Task: estimate the r²SCAN+rVV10 result for zinc blende AlN co-doped with 12.5% Ga and 12.5% Y on the cation sites (zero stress, one Al$_{36}$Ga$_6$Y$_6$N$_{48}$ special quasirandom structure (SQS)).
Answer: mean Bader net atomic charge on aluminum 2.48 e, mean Bader net atomic charge on yttrium 1.96 e, mean Bader net atomic charge on gallium 1.60 e and mean Bader net atomic charge on nitrogen -2.31 e

Task: estimate the PBEsol on r²SCAN geometries result for an excess Sn atom in non-crystalline ZrB$_2$ (geometry-optimized from the largest cavities, site average) (remark: not checked against measurements; a learned potential made the glass).
Answer: dissolution energy relative to bulk Sn 1.68 eV

Task: estimate the HSE06 on r²SCAN geometries result for BAs (F-43m) with C on 1.56% of the As sites (5.7×10²⁰ cm⁻³) (periodic array of neutral dopants, at the undoped r2SCAN lattice, no spin-orbit coupling) (remark: not checked against measurements).
Answer: relative band velocity at E$_F$ (doped/undoped, with the dopant-array band-folding correction) 1, Fermi-surface spectral weight of the unfolded band 98 %, C-derived fraction of the band at the Fermi level E$_F$ 1.0 % and band weight on replaced host atom (undoped, at FS) 0.9 %

Task: estimate the r²SCAN+rVV10 on rev-vdW-DF2 geometries result for an ordered monolayer of the alkyne C14H26 (R-C≡CH → RCC* + ½ H2, R = dodecyl) on clean Rh(111) (coverage 5.36 molecules nm⁻², 1 per surface cell) (remark: not checked against measurements).
Answer: average reaction energy per adsorbate (uncoated surface and gas as reference, negative = favourable) -3.02 eV and surface work function prior to functionalisation 5.25 eV

Task: estimate the r2SCAN result for Au solute in trigonal Ta$_2$C (ditantalum carbide) [P$\bar{3}$m1] (chemical-potential range limited by precipitation of the pure elements or by vacancies forming spontaneously, without other compounds as competing phases) (remark: this method missed its lab check).
Answer: Q (V_Ta mechanism, equilibrium, Ta-rich, from the most stable site) 7.78 eV and equilibrium activation energy for diffusion by the Ta vacancy mechanism, relative to its most stable site (C-rich limit) 6.68 eV

Task: estimate the r²SCAN molecular dynamics result for the Ga primary knock-on atom (PKA) in hexagonal GaN (gallium mononitride) [P6$_3$mc] (WZ, 4 bonds to N, 192-atom cell, 0 K, knock-on ≈3° off [11$\bar{2}$0], 33° from head-on with a bonded atom, impact parameter b = 0.2 Å to Ga 3.2 Å ahead).
Answer: maximum PKA displacement at a recoil energy of 11.9 eV 1.51 Å, maximum PKA displacement at a recoil energy of 14.3 eV 1.62 Å, maximum PKA displacement at a recoil energy of 17.2 eV 1.73 Å, maximum PKA displacement at a recoil energy of 20.6 eV 1.82 Å, maximum PKA displacement at a recoil energy of 24.8 eV 1.92 Å and maximum PKA displacement at a recoil energy of 29.7 eV 2.01 Å

Q: What does r²SCAN-D4/SMD//B3LYP-D4 give for the aqueous oxidation of the Si-Si bond of Si(OH)3-SiH2PH2 (a cluster model of phosphorus-doped silicon) by HO2⁻ (3 additional explicit water molecules, 1 M etchant, stepwise oxidation) (remark: this method missed its lab check)?
A: The Gibbs free energy barrier at 25 °C (largest rise from the reactants or any preceding minimum) is 40.6 kJ mol⁻¹ and the log10 of the per-bond transition state theory rate in s⁻¹ at 25 °C in 1 M etchant is 5.7.

Q: What does r²SCAN+rVV10 give for Co_5/TiO$_2$(110) (rutile, clean surface) (lowest-energy structure found, unreacted with the surface) (remark: this method missed its lab check; includes a change of depth between the clusters; depends on the slab's thickness)?
A: The splitting energy into 3-atom + 2-atom adsorbed clusters is 0.48 eV.

Task: estimate the DD-PBE0 on HSE06 geometries result for a pair made of a F-for-O substitution and a Si-for-Hf substitution (F$_{O}$–Si$_{Hf}$) in monoclinic hafnium(IV) oxide (charge 0, spin 1/2, on the O site with 3 Hf at a mean 2.08 Å, about C1 symmetry, nucleus: O with 3 Hf at 2.09 to 2.16 Å, 2.49 Å from the atom with the most spin).
Answer: Fermi contact hyperfine coupling a$_{iso}$ of ¹⁷O -32.3 MHz, ¹⁷O anisotropic hfi parameter (A∥ − a)/2 -4.73 MHz and Voronoi spin population of the atom 0.044 electrons

Q: What does PBEsol + Landauer transport give for Cu at the Si site of the Σ9 (221) symmetric tilt grain boundary about [1$\bar{1}$0] in fluorite CoSi$_2$ (0.79 solutes per nm² of boundary) (remark: the same calculation in r2SCAN missed its lab check on pure metals' clean boundaries; may not be converged)?
A: The change in specific resistance relative to the clean grain boundary is -0.060 fΩ m², the area-normalized resistance is 1.84 fΩ m², the mean electron reflectivity is 60.1 % and the Landauer–Büttiker conductance per unit area is 0.3273 ×10¹⁵ S/m².

Q: What does r2SCAN give for an excess Mg atom in non-crystalline Ga$_2$O$_3$ (charge state q = +2, lowest-energy site per supercell, averaged over supercells) (remark: a learned potential made the glass)?
A: The Bader charge of Mg is 1.77 e and the spin moment of the whole cell (N↑ − N↓) is 0.0 μB.

Task: estimate the harmonic transition-state theory on RPBE//rev-vdW-DF2 result for the Si$_2$H$_6$* → SiH$_3$SiH$_2$* + H* step on Ni-terminated δ-Ni$_2$Si(100), indexed with b < a < c, at an Cl precoverage of 5.7 nm⁻² (simulation cell of 1.05 nm² in the surface plane) (remark: the barrier may be too high, as the path starts above the reactants' lowest state; the saddle has no imaginary mode on a rigid slab).
Answer: log10 of the reactive sticking probability at 300 °C, assuming no blocking by the layer -7.9